Relaxed structures from a DFT study of the W vacancy on Si/W-terminated C11b WSi2(110)

They can include metastable forms and reference structures, such as a clean host or a free molecule. Learned potentials proposed many of the starting structures, and made any amorphous part.

A slab (90 Si and 44 W atoms), relaxed in r2SCAN with the first 54 atoms held:
134
Lattice="13.5435 0 0 6.6902 11.7757 0 0 0 24" pbc="T T F"
W 0 0 6.5
W 4.514 0 6.5
W 9.029 0 6.5
Si 2.258 1.314 6.5
Si 6.773 1.314 6.5
Si 11.287 1.314 6.5
Si 4.486 2.611 6.5
Si 9.001 2.611 6.5
Si 13.515 2.611 6.5
W 2.23 3.925 6.5
W 6.745 3.925 6.5
W 11.259 3.925 6.5
Si 4.489 5.24 6.5
Si 9.003 5.24 6.5
Si 13.517 5.24 6.5
Si 6.716 6.536 6.5
Si 11.231 6.536 6.5
Si 15.745 6.536 6.5
W 4.46 7.851 6.5
W 8.975 7.851 6.5
W 13.489 7.851 6.5
Si 6.718 9.165 6.5
Si 11.233 9.165 6.5
Si 15.747 9.165 6.5
Si 8.946 10.461 6.5
Si 13.461 10.461 6.5
Si 17.975 10.461 6.5
Si 1.114 0.648 8.771
Si 5.628 0.648 8.771
Si 10.143 0.648 8.771
W 3.372 1.963 8.771
W 7.887 1.963 8.771
W 12.401 1.963 8.771
Si 5.631 3.277 8.771
Si 10.145 3.277 8.771
Si 14.66 3.277 8.771
Si 3.344 4.573 8.771
Si 7.859 4.573 8.771
Si 12.373 4.573 8.771
W 5.602 5.888 8.771
W 10.117 5.888 8.771
W 14.631 5.888 8.771
Si 7.861 7.202 8.771
Si 12.375 7.202 8.771
Si 16.89 7.202 8.771
Si 5.574 8.499 8.771
Si 10.089 8.499 8.771
Si 14.603 8.499 8.771
W 7.832 9.813 8.771
W 12.347 9.813 8.771
W 16.861 9.813 8.771
Si 10.091 11.127 8.771
Si 14.605 11.127 8.771
Si 19.12 11.127 8.771
W 4.519 0.002 11.021
W 9.032 0 11.034
W 13.536 -0.001 11.026
Si 2.258 1.314 11.032
Si 6.764 1.313 11.046
Si 11.276 1.317 11.042
Si 4.493 2.611 11.049
Si 8.999 2.613 11.046
Si 13.516 2.612 11.039
W 2.229 3.924 11.034
W 6.737 3.929 11.037
W 11.26 3.92 11.037
Si 8.992 5.226 11.032
Si 13.511 5.238 11.033
Si 15.755 6.541 11.035
Si 11.238 6.553 11.028
W 4.466 7.852 11.042
W 8.961 7.857 11.029
W 13.495 7.854 11.021
Si 6.712 9.154 11.019
Si 15.747 9.163 11.049
Si 8.962 10.466 11.026
Si 13.47 10.466 11.036
Si 17.969 10.466 11.035
Si 4.494 5.244 11.072
Si 6.709 6.531 11.057
Si 11.227 9.164 11.054
W 10.154 5.888 13.222
W 7.841 9.811 13.213
Si 1.135 0.626 13.266
Si 5.617 0.644 13.339
Si 10.137 0.663 13.33
W 3.345 1.949 13.29
W 7.874 1.949 13.275
W 12.403 1.948 13.312
Si 10.115 3.289 13.334
Si 14.642 3.274 13.309
Si 3.335 4.555 13.319
Si 12.376 4.574 13.317
W 14.646 5.89 13.268
Si 7.928 7.113 13.253
Si 12.383 7.19 13.302
Si 16.886 7.192 13.333
Si 5.552 8.544 13.324
Si 14.615 8.505 13.33
W 12.362 9.81 13.278
W 16.872 9.82 13.31
Si 10.069 11.106 13.316
Si 14.602 11.133 13.332
Si 19.109 11.107 13.276
Si 5.618 3.268 13.357
Si 7.863 4.549 13.374
W 5.609 5.872 13.353
Si 10.114 8.49 13.39
W 7.152 8.164 15.312
Si 13.377 0.264 15.358
W 11.2 3.969 15.443
Si 8.657 6.012 15.427
W 13.483 7.847 15.437
W 11.136 11.729 15.448
W 9.057 0.01 15.466
W 6.744 3.895 15.516
W 15.703 3.885 15.457
W 4.495 7.862 15.489
Si 9.098 9.822 15.53
Si 6.776 1.308 15.612
Si 11.132 1.492 15.641
Si 4.467 2.578 15.628
Si 13.355 2.819 15.629
Si 4.376 5.173 15.608
Si 13.507 5.312 15.608
Si 11.196 6.454 15.589
Si 15.7 6.51 15.619
Si 11.376 9.176 15.595
Si 13.455 10.482 15.605
Si 2.326 1.322 15.656
Si 8.932 2.616 15.66
Si 15.754 9.167 15.666
Si 17.93 10.372 15.694
Si 6.295 6.177 16.503

A slab (90 Si and 44 W atoms), relaxed in r2SCAN with the first 54 atoms held:
134
Lattice="13.5435 0 0 6.6902 11.7757 0 0 0 24" pbc="T T F"
W 0 0 6.5
W 4.514 0 6.5
W 9.029 0 6.5
Si 2.258 1.314 6.5
Si 6.773 1.314 6.5
Si 11.287 1.314 6.5
Si 4.486 2.611 6.5
Si 9.001 2.611 6.5
Si 13.515 2.611 6.5
W 2.23 3.925 6.5
W 6.745 3.925 6.5
W 11.259 3.925 6.5
Si 4.489 5.24 6.5
Si 9.003 5.24 6.5
Si 13.517 5.24 6.5
Si 6.716 6.536 6.5
Si 11.231 6.536 6.5
Si 15.745 6.536 6.5
W 4.46 7.851 6.5
W 8.975 7.851 6.5
W 13.489 7.851 6.5
Si 6.718 9.165 6.5
Si 11.233 9.165 6.5
Si 15.747 9.165 6.5
Si 8.946 10.461 6.5
Si 13.461 10.461 6.5
Si 17.975 10.461 6.5
Si 1.114 0.648 8.771
Si 5.628 0.648 8.771
Si 10.143 0.648 8.771
W 3.372 1.963 8.771
W 7.887 1.963 8.771
W 12.401 1.963 8.771
Si 5.631 3.277 8.771
Si 10.145 3.277 8.771
Si 14.66 3.277 8.771
Si 3.344 4.573 8.771
Si 7.859 4.573 8.771
Si 12.373 4.573 8.771
W 5.602 5.888 8.771
W 10.117 5.888 8.771
W 14.631 5.888 8.771
Si 7.861 7.202 8.771
Si 12.375 7.202 8.771
Si 16.89 7.202 8.771
Si 5.574 8.499 8.771
Si 10.089 8.499 8.771
Si 14.603 8.499 8.771
W 7.832 9.813 8.771
W 12.347 9.813 8.771
W 16.861 9.813 8.771
Si 10.091 11.127 8.771
Si 14.605 11.127 8.771
Si 19.12 11.127 8.771
W 13.538 0.004 11.009
Si 6.769 1.315 11.043
Si 11.286 1.306 11.049
Si 4.486 2.606 11.038
Si 9.005 2.617 11.04
Si 13.521 2.603 11.046
W 6.737 3.94 11.037
W 11.261 3.92 11.036
W 15.768 3.92 11.028
Si 8.994 5.245 11.047
Si 13.513 5.232 11.038
Si 6.722 6.542 11.035
Si 11.235 6.545 11.039
W 13.494 7.849 11.03
W 17.991 7.843 10.997
W 8.978 7.854 11.015
Si 6.722 9.169 11.004
Si 11.23 9.169 11.04
Si 8.955 10.477 11.036
Si 13.473 10.467 11.039
W 11.206 11.774 11.033
W 15.729 11.769 11.043
Si 2.24 1.297 11.073
Si 4.478 5.238 11.054
Si 15.754 6.54 11.062
Si 15.75 9.162 11.065
Si 17.985 10.465 11.055
Si 5.587 8.483 13.092
W 7.81 9.783 13.211
Si 5.64 0.653 13.317
Si 10.153 0.663 13.335
W 3.358 1.946 13.286
W 12.404 1.95 13.315
W 7.878 1.984 13.267
Si 14.643 3.244 13.311
Si 5.614 3.271 13.324
Si 10.128 3.307 13.321
Si 3.329 4.545 13.31
Si 7.855 4.594 13.349
Si 12.365 4.599 13.319
W 5.587 5.891 13.31
W 10.101 5.927 13.27
W 14.65 5.884 13.286
Si 7.843 7.207 13.337
Si 12.378 7.205 13.319
Si 10.09 8.535 13.331
Si 14.624 8.5 13.32
W 12.378 9.822 13.279
W 16.88 9.811 13.34
Si 14.616 11.14 13.344
Si 19.138 11.129 13.323
Si 16.904 7.21 13.401
Si 10.079 11.112 13.375
Si 1.082 0.576 13.464
W 11.213 4.024 15.441
W 5.87 8.711 15.402
W 9.047 0.098 15.473
W 2.187 3.828 15.455
W 6.7 3.947 15.465
Si 4.443 5.119 15.522
W 13.526 7.84 15.455
W 8.955 7.979 15.477
Si 11.321 9.093 15.543
W 11.24 11.755 15.506
Si 2.334 1.196 15.616
Si 6.77 1.327 15.59
Si 11.168 1.519 15.585
Si 4.439 2.563 15.609
Si 8.922 2.676 15.618
Si 13.4 2.726 15.586
Si 9.005 5.341 15.627
Si 13.505 5.258 15.622
Si 15.668 6.386 15.647
Si 11.158 6.582 15.605
Si 15.619 9.236 15.616
Si 13.451 10.464 15.632
Si 7.639 10.328 15.716
Si 6.765 6.451 15.838
Si 17.653 10.299 15.988
Si 9.664 10.157 16.847

A slab (90 Si and 44 W atoms), relaxed in r2SCAN with the first 54 atoms held:
134
Lattice="13.5435 0 0 6.6902 11.7757 0 0 0 24" pbc="T T F"
W 0 0 6.5
W 4.514 0 6.5
W 9.029 0 6.5
Si 2.258 1.314 6.5
Si 6.773 1.314 6.5
Si 11.287 1.314 6.5
Si 4.486 2.611 6.5
Si 9.001 2.611 6.5
Si 13.515 2.611 6.5
W 2.23 3.925 6.5
W 6.745 3.925 6.5
W 11.259 3.925 6.5
Si 4.489 5.24 6.5
Si 9.003 5.24 6.5
Si 13.517 5.24 6.5
Si 6.716 6.536 6.5
Si 11.231 6.536 6.5
Si 15.745 6.536 6.5
W 4.46 7.851 6.5
W 8.975 7.851 6.5
W 13.489 7.851 6.5
Si 6.718 9.165 6.5
Si 11.233 9.165 6.5
Si 15.747 9.165 6.5
Si 8.946 10.461 6.5
Si 13.461 10.461 6.5
Si 17.975 10.461 6.5
Si 1.114 0.648 8.771
Si 5.628 0.648 8.771
Si 10.143 0.648 8.771
W 3.372 1.963 8.771
W 7.887 1.963 8.771
W 12.401 1.963 8.771
Si 5.631 3.277 8.771
Si 10.145 3.277 8.771
Si 14.66 3.277 8.771
Si 3.344 4.573 8.771
Si 7.859 4.573 8.771
Si 12.373 4.573 8.771
W 5.602 5.888 8.771
W 10.117 5.888 8.771
W 14.631 5.888 8.771
Si 7.861 7.202 8.771
Si 12.375 7.202 8.771
Si 16.89 7.202 8.771
Si 5.574 8.499 8.771
Si 10.089 8.499 8.771
Si 14.603 8.499 8.771
W 7.832 9.813 8.771
W 12.347 9.813 8.771
W 16.861 9.813 8.771
Si 10.091 11.127 8.771
Si 14.605 11.127 8.771
Si 19.12 11.127 8.771
W 4.511 0.004 11.021
Si 2.252 1.316 11.029
Si 6.764 1.314 11.042
Si 4.486 2.614 11.034
Si 9.003 2.612 11.041
W 6.734 3.93 11.015
W 11.264 3.92 11.034
W 15.761 3.926 11.027
Si 4.463 5.231 11.016
Si 9 5.229 11.023
Si 13.514 5.242 11.041
Si 6.724 6.532 11.004
Si 11.245 6.543 11.034
Si 15.746 6.553 11.046
W 4.464 7.855 11.033
W 8.979 7.851 11.003
W 13.499 7.86 11.038
Si 6.709 9.156 11.022
Si 11.232 9.164 11.037
Si 8.96 10.46 10.999
Si 13.47 10.469 11.046
Si 11.278 1.314 11.076
Si 13.511 2.614 11.057
Si 15.764 9.171 11.099
Si 17.979 10.46 11.084
W 15.732 11.77 11.069
W 20.221 11.766 11.057
W 5.592 5.837 13.213
W 10.123 5.894 13.243
Si 7.878 7.134 13.244
W 7.847 9.773 13.219
Si 5.604 0.646 13.328
Si 1.135 0.666 13.266
W 3.346 1.959 13.272
W 7.861 1.975 13.261
Si 5.614 3.257 13.315
Si 10.129 3.287 13.32
Si 14.644 3.31 13.346
Si 3.347 4.577 13.31
Si 7.863 4.569 13.307
Si 12.378 4.613 13.318
W 14.648 5.923 13.286
Si 12.365 7.217 13.325
Si 5.629 8.379 13.262
Si 10.082 8.485 13.327
W 12.32 9.821 13.28
Si 10.056 11.104 13.296
Si 10.139 0.664 13.433
W 12.411 1.982 13.358
Si 16.895 7.19 13.351
Si 14.602 8.546 13.366
W 16.889 9.812 13.398
Si 14.589 11.147 13.367
Si 19.076 11.184 13.392
W 6.306 9.637 15.296
W 6.729 3.961 15.427
W 11.229 4.014 15.433
Si 6.414 6.893 15.407
W 8.822 7.802 15.413
W 11.071 11.753 15.438
W 8.916 0.163 15.524
Si 13.429 0.422 15.489
W 15.771 3.982 15.459
W 13.475 7.916 15.462
Si 2.261 1.41 15.605
Si 6.725 1.386 15.578
Si 4.446 2.588 15.601
Si 8.947 2.727 15.603
Si 4.551 5.094 15.637
Si 8.986 5.25 15.581
Si 13.481 5.358 15.608
Si 11.118 6.589 15.61
Si 17.595 8.315 15.591
Si 11.187 9.153 15.599
Si 8.894 10.28 15.646
Si 13.315 10.541 15.63
Si 13.434 2.885 15.747
Si 15.633 6.557 15.659
Si 11.119 1.504 15.766
Si 15.544 9.477 15.833

A slab (120 Si and 60 W atoms), relaxed in r2SCAN with the first 72 atoms held:
180
Lattice="0.1087 -15.7009 0 13.4892 7.8505 0 0 0 24" pbc="T T F"
W 2.339 -11.776 6.5
Si 0.083 -10.461 6.5
Si 4.597 -10.461 6.5
Si 2.311 -9.165 6.5
Si 6.825 -9.165 6.5
W 0.054 -7.851 6.5
W 4.569 -7.85 6.5
W 9.083 -7.85 6.5
Si 2.313 -6.536 6.5
Si 6.827 -6.536 6.5
Si 11.342 -6.536 6.5
Si 4.54 -5.24 6.5
Si 9.055 -5.24 6.5
Si 13.569 -5.24 6.5
W 2.284 -3.925 6.5
W 6.799 -3.925 6.5
W 11.313 -3.925 6.5
Si 0.028 -2.611 6.5
Si 4.543 -2.611 6.5
Si 9.057 -2.611 6.5
Si 2.256 -1.314 6.5
Si 6.771 -1.314 6.5
Si 11.285 -1.314 6.5
W 0 0 6.5
W 4.514 0 6.5
W 9.029 0 6.5
Si 2.258 1.314 6.5
Si 6.773 1.314 6.5
Si 11.287 1.314 6.5
Si 4.486 2.611 6.5
Si 9.001 2.611 6.5
Si 13.515 2.611 6.5
W 6.745 3.925 6.5
W 11.259 3.925 6.5
Si 9.003 5.24 6.5
Si 11.231 6.536 6.5
Si 1.225 -12.424 8.771
Si 3.453 -11.127 8.771
W 1.197 -9.813 8.771
W 5.711 -9.813 8.771
Si 3.455 -8.499 8.771
Si 7.969 -8.499 8.771
Si 1.168 -7.202 8.771
Si 5.683 -7.202 8.771
Si 10.197 -7.202 8.771
W 3.427 -5.888 8.771
W 7.941 -5.888 8.771
W 12.456 -5.888 8.771
Si 1.17 -4.574 8.771
Si 5.685 -4.574 8.771
Si 10.199 -4.574 8.771
Si 3.398 -3.277 8.771
Si 7.913 -3.277 8.771
Si 12.427 -3.277 8.771
W 1.142 -1.963 8.771
W 5.657 -1.963 8.771
W 10.171 -1.963 8.771
Si 3.401 -0.648 8.771
Si 7.915 -0.648 8.771
Si 12.43 -0.648 8.771
Si 1.114 0.648 8.771
Si 5.628 0.648 8.771
Si 10.143 0.648 8.771
W 3.372 1.963 8.771
W 7.887 1.963 8.771
W 12.401 1.963 8.771
Si 5.631 3.277 8.771
Si 10.145 3.277 8.771
Si 7.859 4.574 8.771
Si 12.373 4.574 8.771
W 10.117 5.888 8.771
Si 12.375 7.202 8.771
W 2.339 -11.776 11.027
Si 0.075 -10.466 11.043
Si 4.59 -10.466 11.043
Si 2.318 -9.16 11.043
Si 6.832 -9.16 11.043
W 0.054 -7.851 11.027
W 4.569 -7.85 11.027
W 9.083 -7.85 11.027
Si 2.305 -6.541 11.043
Si 6.82 -6.541 11.043
Si 11.334 -6.541 11.043
Si 4.548 -5.235 11.043
Si 9.063 -5.235 11.043
Si 13.577 -5.235 11.043
W 2.284 -3.925 11.027
W 6.799 -3.925 11.027
W 11.313 -3.925 11.027
Si 0.021 -2.615 11.043
Si 4.535 -2.615 11.043
Si 9.05 -2.615 11.043
Si 2.264 -1.31 11.043
Si 6.778 -1.31 11.043
Si 11.293 -1.31 11.043
W 0 0 11.027
W 4.514 0 11.027
W 9.029 0 11.027
Si 2.251 1.31 11.043
Si 6.765 1.31 11.043
Si 11.28 1.31 11.043
Si 4.494 2.615 11.043
Si 9.008 2.615 11.043
Si 13.523 2.615 11.043
W 6.745 3.925 11.027
W 11.259 3.925 11.027
Si 8.995 5.235 11.043
Si 11.238 6.54 11.043
Si 1.223 -12.425 13.331
Si 3.455 -11.126 13.331
W 1.197 -9.813 13.278
W 5.711 -9.813 13.278
Si 3.453 -8.5 13.331
Si 7.967 -8.5 13.331
Si 1.17 -7.201 13.331
Si 5.685 -7.201 13.331
Si 10.199 -7.201 13.331
W 3.427 -5.888 13.278
W 7.941 -5.888 13.278
W 12.456 -5.888 13.278
Si 1.168 -4.575 13.331
Si 5.683 -4.575 13.331
Si 10.197 -4.575 13.331
Si 3.401 -3.276 13.331
Si 7.915 -3.276 13.331
Si 12.43 -3.276 13.331
W 1.142 -1.963 13.278
W 5.657 -1.963 13.278
W 10.171 -1.963 13.278
Si 3.398 -0.649 13.331
Si 7.913 -0.65 13.331
Si 12.427 -0.65 13.331
Si 1.116 0.649 13.331
Si 5.631 0.65 13.331
Si 10.145 0.649 13.331
W 3.372 1.963 13.278
W 7.887 1.963 13.278
W 12.401 1.963 13.278
Si 5.628 3.276 13.331
Si 10.143 3.276 13.331
Si 7.861 4.575 13.331
Si 12.375 4.575 13.331
W 10.117 5.888 13.278
Si 12.373 7.201 13.331
W 2.339 -11.776 15.461
W 0.054 -7.851 15.461
W 4.569 -7.85 15.461
W 9.083 -7.85 15.461
W 2.284 -3.925 15.461
W 6.799 -3.925 15.461
W 11.313 -3.925 15.461
W 0 0 15.461
W 4.514 0 15.461
W 9.029 0 15.461
W 6.745 3.925 15.461
W 11.259 3.925 15.461
Si 0.109 -10.446 15.618
Si 4.623 -10.446 15.618
Si 2.284 -9.18 15.618
Si 6.799 -9.18 15.618
Si 2.339 -6.521 15.618
Si 6.853 -6.521 15.618
Si 11.368 -6.521 15.618
Si 4.514 -5.255 15.618
Si 9.029 -5.255 15.618
Si 13.543 -5.255 15.618
Si 0.054 -2.596 15.618
Si 4.569 -2.596 15.618
Si 9.083 -2.596 15.618
Si 2.23 -1.329 15.618
Si 6.745 -1.33 15.618
Si 11.259 -1.329 15.618
Si 2.284 1.329 15.618
Si 6.799 1.329 15.618
Si 11.313 1.329 15.618
Si 4.46 2.596 15.618
Si 8.975 2.596 15.618
Si 13.489 2.596 15.618
Si 9.029 5.255 15.618
Si 11.205 6.521 15.618

A slab (120 Si and 59 W atoms), relaxed in r2SCAN with the first 72 atoms held:
179
Lattice="0.1087 -15.7009 0 13.4892 7.8505 0 0 0 24" pbc="T T F"
W 2.339 -11.776 6.5
Si 0.083 -10.461 6.5
Si 4.597 -10.461 6.5
Si 2.311 -9.165 6.5
Si 6.825 -9.165 6.5
W 0.054 -7.851 6.5
W 4.569 -7.85 6.5
W 9.083 -7.85 6.5
Si 2.313 -6.536 6.5
Si 6.827 -6.536 6.5
Si 11.342 -6.536 6.5
Si 4.54 -5.24 6.5
Si 9.055 -5.24 6.5
Si 13.569 -5.24 6.5
W 2.284 -3.925 6.5
W 6.799 -3.925 6.5
W 11.313 -3.925 6.5
Si 0.028 -2.611 6.5
Si 4.543 -2.611 6.5
Si 9.057 -2.611 6.5
Si 2.256 -1.314 6.5
Si 6.771 -1.314 6.5
Si 11.285 -1.314 6.5
W 0 0 6.5
W 4.514 0 6.5
W 9.029 0 6.5
Si 2.258 1.314 6.5
Si 6.773 1.314 6.5
Si 11.287 1.314 6.5
Si 4.486 2.611 6.5
Si 9.001 2.611 6.5
Si 13.515 2.611 6.5
W 6.745 3.925 6.5
W 11.259 3.925 6.5
Si 9.003 5.24 6.5
Si 11.231 6.536 6.5
Si 1.225 -12.424 8.771
Si 3.453 -11.127 8.771
W 1.197 -9.813 8.771
W 5.711 -9.813 8.771
Si 3.455 -8.499 8.771
Si 7.969 -8.499 8.771
Si 1.168 -7.202 8.771
Si 5.683 -7.202 8.771
Si 10.197 -7.202 8.771
W 3.427 -5.888 8.771
W 7.941 -5.888 8.771
W 12.456 -5.888 8.771
Si 1.17 -4.574 8.771
Si 5.685 -4.574 8.771
Si 10.199 -4.574 8.771
Si 3.398 -3.277 8.771
Si 7.913 -3.277 8.771
Si 12.427 -3.277 8.771
W 1.142 -1.963 8.771
W 5.657 -1.963 8.771
W 10.171 -1.963 8.771
Si 3.401 -0.648 8.771
Si 7.915 -0.648 8.771
Si 12.43 -0.648 8.771
Si 1.114 0.648 8.771
Si 5.628 0.648 8.771
Si 10.143 0.648 8.771
W 3.372 1.963 8.771
W 7.887 1.963 8.771
W 12.401 1.963 8.771
Si 5.631 3.277 8.771
Si 10.145 3.277 8.771
Si 7.859 4.574 8.771
Si 12.373 4.574 8.771
W 10.117 5.888 8.771
Si 12.375 7.202 8.771
W 2.336 -11.779 11.029
W 6.854 -11.773 11.029
Si 0.074 -10.464 11.036
Si 4.592 -10.467 11.044
Si 2.319 -9.159 11.038
Si 6.835 -9.161 11.046
W 0.053 -7.852 11.019
W 4.572 -7.856 11.022
W 9.088 -7.847 11.033
W 13.591 -7.844 11.028
Si 2.304 -6.54 11.038
Si 6.82 -6.54 11.039
Si 11.336 -6.539 11.049
Si 4.548 -5.238 11.038
Si 9.062 -5.233 11.038
Si 13.573 -5.235 11.044
W 2.284 -3.929 11.035
W 6.799 -3.925 11.021
W 11.317 -3.931 11.033
Si 4.533 -2.615 11.038
Si 9.048 -2.611 11.038
Si 6.777 -1.308 11.037
Si 11.289 -1.308 11.039
W 4.512 0.003 11.026
W 9.026 0.006 11.022
Si 2.261 1.313 11.025
Si 6.764 1.312 11.041
Si 11.279 1.313 11.04
Si 4.495 2.617 11.044
Si 9.009 2.618 11.046
W 11.266 3.932 11.045
Si 11.232 6.533 11.042
Si 0.024 -2.623 11.056
Si 2.258 -1.318 11.067
Si 13.524 2.617 11.054
Si 8.999 5.237 11.052
Si 1.151 0.653 13.238
W 3.469 -13.736 13.285
Si 1.216 -12.414 13.319
Si 3.452 -11.125 13.332
W 1.198 -9.815 13.263
W 5.713 -9.817 13.287
W 10.23 -9.796 13.3
Si 3.455 -8.505 13.321
Si 7.973 -8.495 13.338
Si 1.175 -7.202 13.317
Si 5.691 -7.204 13.323
Si 10.203 -7.19 13.328
W 3.434 -5.902 13.264
W 7.942 -5.885 13.27
W 12.475 -5.911 13.328
Si 5.681 -4.582 13.318
Si 10.189 -4.56 13.322
Si 3.407 -3.292 13.334
Si 7.91 -3.267 13.32
Si 12.419 -3.263 13.319
W 5.662 -1.962 13.265
W 1.17 -1.947 13.27
W 10.159 -1.949 13.267
Si 3.395 -0.668 13.338
Si 7.905 -0.643 13.322
Si 12.423 -0.649 13.317
Si 5.624 0.65 13.327
Si 10.143 0.657 13.327
W 12.401 1.941 13.273
W 7.877 1.968 13.279
Si 5.623 3.274 13.328
Si 10.15 3.276 13.344
Si 7.867 4.58 13.332
Si 12.37 7.154 13.277
Si 1.151 -4.569 13.366
Si 12.405 4.567 13.422
Si 13.545 -7.727 15.334
W 6.85 -11.769 15.447
W 0.063 -7.863 15.442
W 4.573 -7.854 15.45
W 6.788 -3.922 15.444
W 2.303 -11.788 15.462
W 9.124 -7.82 15.469
W 2.299 -3.994 15.48
W 11.284 -3.873 15.451
W 4.473 -0.025 15.461
W 9.014 0.022 15.45
W 11.242 3.884 15.498
Si 4.59 -13.091 15.639
Si 9.093 -10.451 15.63
Si 0.097 -10.395 15.616
Si 4.614 -10.445 15.625
Si 2.298 -9.183 15.6
Si 6.807 -9.161 15.622
Si 2.329 -6.566 15.586
Si 6.855 -6.531 15.608
Si 11.207 -6.359 15.636
Si 4.502 -5.261 15.589
Si 8.983 -5.21 15.628
Si 13.482 -5.03 15.627
Si 4.594 -2.635 15.599
Si 9.063 -2.56 15.615
Si 6.731 -1.312 15.608
Si 11.237 -1.289 15.608
Si 6.792 1.333 15.625
Si 11.337 1.302 15.621
Si 2.352 1.369 15.625
Si 8.991 2.612 15.599
Si 13.488 2.592 15.647
Si 2.391 -1.523 15.665
Si 11.142 6.393 15.729

A slab (120 Si and 59 W atoms), relaxed in r2SCAN with the first 72 atoms held:
179
Lattice="0.1087 -15.7009 0 13.4892 7.8505 0 0 0 24" pbc="T T F"
W 2.339 -11.776 6.5
Si 0.083 -10.461 6.5
Si 4.597 -10.461 6.5
Si 2.311 -9.165 6.5
Si 6.825 -9.165 6.5
W 0.054 -7.851 6.5
W 4.569 -7.85 6.5
W 9.083 -7.85 6.5
Si 2.313 -6.536 6.5
Si 6.827 -6.536 6.5
Si 11.342 -6.536 6.5
Si 4.54 -5.24 6.5
Si 9.055 -5.24 6.5
Si 13.569 -5.24 6.5
W 2.284 -3.925 6.5
W 6.799 -3.925 6.5
W 11.313 -3.925 6.5
Si 0.028 -2.611 6.5
Si 4.543 -2.611 6.5
Si 9.057 -2.611 6.5
Si 2.256 -1.314 6.5
Si 6.771 -1.314 6.5
Si 11.285 -1.314 6.5
W 0 0 6.5
W 4.514 0 6.5
W 9.029 0 6.5
Si 2.258 1.314 6.5
Si 6.773 1.314 6.5
Si 11.287 1.314 6.5
Si 4.486 2.611 6.5
Si 9.001 2.611 6.5
Si 13.515 2.611 6.5
W 6.745 3.925 6.5
W 11.259 3.925 6.5
Si 9.003 5.24 6.5
Si 11.231 6.536 6.5
Si 1.225 -12.424 8.771
Si 3.453 -11.127 8.771
W 1.197 -9.813 8.771
W 5.711 -9.813 8.771
Si 3.455 -8.499 8.771
Si 7.969 -8.499 8.771
Si 1.168 -7.202 8.771
Si 5.683 -7.202 8.771
Si 10.197 -7.202 8.771
W 3.427 -5.888 8.771
W 7.941 -5.888 8.771
W 12.456 -5.888 8.771
Si 1.17 -4.574 8.771
Si 5.685 -4.574 8.771
Si 10.199 -4.574 8.771
Si 3.398 -3.277 8.771
Si 7.913 -3.277 8.771
Si 12.427 -3.277 8.771
W 1.142 -1.963 8.771
W 5.657 -1.963 8.771
W 10.171 -1.963 8.771
Si 3.401 -0.648 8.771
Si 7.915 -0.648 8.771
Si 12.43 -0.648 8.771
Si 1.114 0.648 8.771
Si 5.628 0.648 8.771
Si 10.143 0.648 8.771
W 3.372 1.963 8.771
W 7.887 1.963 8.771
W 12.401 1.963 8.771
Si 5.631 3.277 8.771
Si 10.145 3.277 8.771
Si 7.859 4.574 8.771
Si 12.373 4.574 8.771
W 10.117 5.888 8.771
Si 12.375 7.202 8.771
W 2.333 -11.773 11.033
Si 0.078 -10.469 11.044
Si 4.59 -10.47 11.047
Si 2.319 -9.161 11.039
Si 6.833 -9.162 11.042
W 0.055 -7.851 11.02
W 4.571 -7.853 11.023
W 9.088 -7.849 11.029
Si 2.307 -6.542 11.04
Si 6.818 -6.54 11.038
Si 11.338 -6.538 11.047
Si 4.547 -5.235 11.04
Si 9.06 -5.234 11.037
W 2.279 -3.918 11.036
W 6.799 -3.925 11.02
W 11.317 -3.934 11.036
Si 0.026 -2.614 11.047
Si 4.534 -2.612 11.044
Si 9.05 -2.614 11.04
Si 6.778 -1.31 11.039
Si 11.293 -1.312 11.04
W 0.006 0.003 11.034
W 4.514 -0.007 11.033
W 9.029 0.002 11.023
Si 2.265 1.318 11.028
Si 6.762 1.312 11.047
Si 11.28 1.307 11.038
Si 9.008 2.616 11.042
Si 13.523 2.612 11.037
W 6.748 3.927 11.027
W 11.263 3.928 11.029
Si 8.994 5.234 11.043
Si 11.228 6.534 11.027
Si 0.091 -13.08 11.059
Si 2.271 -1.311 11.059
Si 4.491 2.613 11.069
Si 1.155 0.671 13.244
Si 12.349 7.186 13.246
Si 3.457 -11.129 13.342
W 1.198 -9.817 13.267
W 5.724 -9.806 13.28
Si 3.453 -8.509 13.323
Si 7.966 -8.496 13.329
Si 1.174 -7.21 13.32
Si 5.688 -7.205 13.323
Si 10.189 -7.191 13.321
W 3.432 -5.9 13.27
W 7.936 -5.885 13.268
W 12.464 -5.918 13.316
Si 1.175 -4.586 13.325
Si 5.679 -4.575 13.319
Si 10.192 -4.565 13.325
Si 3.403 -3.274 13.33
Si 7.909 -3.27 13.32
Si 12.434 -3.277 13.33
W 5.655 -1.961 13.267
W 10.164 -1.954 13.27
W 1.121 -1.942 13.318
Si 12.426 -0.655 13.319
Si 7.906 -0.646 13.323
Si 5.63 0.651 13.343
Si 10.144 0.652 13.323
W 3.397 1.976 13.255
W 7.9 1.969 13.28
W 12.402 1.956 13.268
Si 5.624 3.272 13.345
Si 10.147 3.272 13.329
Si 7.867 4.577 13.329
Si 12.38 4.559 13.322
W 10.128 5.894 13.286
Si 1.238 -12.455 13.397
Si 3.381 -0.623 13.398
W 0.056 -7.868 15.447
W 6.786 -3.917 15.447
W 6.743 3.923 15.45
Si 13.431 7.814 15.362
W 2.318 -11.756 15.501
W 4.568 -7.864 15.452
W 9.101 -7.835 15.46
W 2.293 -3.933 15.459
W 11.314 -3.918 15.459
W 4.523 -0.031 15.502
W 9.018 0.004 15.452
W 11.283 3.933 15.46
Si 4.619 -10.477 15.603
Si 0.08 -10.437 15.605
Si 2.294 -9.209 15.588
Si 6.793 -9.183 15.629
Si 2.347 -6.54 15.602
Si 6.84 -6.531 15.607
Si 11.143 -6.364 15.634
Si 4.515 -5.269 15.609
Si 8.967 -5.218 15.622
Si 0.083 -2.871 15.635
Si 4.564 -2.629 15.605
Si 9.073 -2.581 15.602
Si 6.726 -1.309 15.588
Si 11.248 -1.324 15.609
Si 6.772 1.339 15.603
Si 11.3 1.322 15.607
Si 13.492 2.521 15.622
Si 4.413 2.566 15.638
Si 8.971 2.591 15.629
Si 9.002 5.239 15.642
Si 11.156 6.493 15.596
Si 0.09 -13.01 15.744
Si 2.332 -1.35 15.745
